Simulation summary

DFT (PBEsol) gives Fe₅Al₄Si (space group P4/mmm) a calculated band gap of 0.0 eV.
hybrid DFT (HSE06) predicts that MnIn₂SnO₆ (space group R3) (+3% (101̄0) biaxial strain) has a calculated band gap of 1.3 eV.
DFT (LDA) predicts that CeCu₂Si₂ (space group I4/mmm) has a calculated band gap of 0.0 eV. When it is measured, the band gap is 0 eV (a metal, no gap).
DFT (PBEsol) predicts that Y₃ZnGa₂ (space group I4/mmm) (-1.5% (001) biaxial strain) has a calculated band gap of 0.0 eV.
LMBJ predicts that Cs₄Se₂TeS₃ (space group Cc) (ordered P1 structure with 62% unlike-atom pairs) (remark: doubtful: a label or description may not fit the structure that was computed) has a calculated band gap of 1.8 eV.
DFT (LDA) gives C14H22Cl2Cu2N4O2 (space group P-1) a calculated band gap of 0.9 eV.
PBEsol+DMFT predicts that LaPdGaSi (space group Cmcm) has a calculated band gap of 0.0 eV.
HSEsol gives Te₂I (ditellurium iodide) (space group C2/m) a calculated band gap of 0.6 eV. As measured, Te2I (phase not stated) has a band gap of 0.69 eV (single crystal, thermal gap from conductivity, electrical conductivity vs temperature).
hybrid DFT (HSE06) gives VCo₃ (space group P6₃/mmc) (+1.5% (0001) biaxial strain) a calculated band gap of 0.0 eV.
hybrid DFT (HSE06) predicts that Ga2AlB2As5 (space group Cm) (+0.5% biaxial strain in the (010) plane) has a calculated band gap of 1.2 eV.
GW (G0W0@HSE06) gives HgCl (space group I4/mmm) a calculated band gap of 4.8 eV. Measurements on it find a band gap of 3.5 eV.
DFT (r2SCAN) predicts that Hg₅ZnS₄TeSe (space group Pm) (using the Cd₅ZnS₄TeSe cell parameters) has a calculated band gap of 0.0 eV.
hybrid DFT (HSE06) predicts that PbGeSeO₆ (space group P312) (uniaxial strain ε = +1.5% along [0001]) has a calculated band gap of 3.5 eV.
DFT (LDA) predicts that TaMoWReSe₈ (space group Pmm2) has a calculated band gap of 0.0 eV.
hybrid DFT (HSE06) gives ZrTaMo₆ (space group Amm2) a calculated band gap of 0.0 eV.
hybrid DFT (HSE06) gives Be₃CdS₄ (space group P4̄3m) (using the Be₃ZnS₄ cell parameters) a calculated band gap of 4.0 eV.
HSEsol+SOC predicts that CsInZnSe₂ (space group Cmme) has a calculated band gap of 0.5 eV.
HISS gives InGaCrAlO₆ (space group R3) (120° spin spiral) a calculated band gap of 5.3 eV.
BEEF-vdW gives Fe8InGaAl6 (space group Fmmm) (spins ferromagnetic) a calculated band gap of 0.0 eV.
hybrid DFT (HSE06) gives Sr₂Pd₄As₃Bi (space group P4̄m2) a calculated band gap of 0.0 eV.
DFT (r2SCAN) predicts that Zn₂Cd₃SeTe₄ (space group Cm) has a calculated band gap of 1.2 eV.
hybrid DFT (HSE06) gives Ca₂HfO₄ (space group I4/mmm) (under an applied pressure of 15 GPa) a calculated band gap of 5.1 eV.
DFT (PBEsol) gives Zn2CdMg4STe6 (space group Cm) a calculated band gap of 1.3 eV.
AM05 gives TaMo₂C₂ (space group R3̄m) a calculated band gap of 0.0 eV.